First-principles data

crystal	system	method	remark	transition level above the valence band top at -2% biaxial strain in the (001) plane in the most favourable orientation (+1/0) [eV]	transition level above the valence band top at +2% biaxial strain in the (001) plane in the most favourable orientation (+1/0) [eV]
Si	substitutional cadmium (Cd_Si), lowest-energy structure taken separately for each charge	HSE06 hybrid DFT	the spin is unsure; a charge isn't stable at this strain	-0.030	-0.004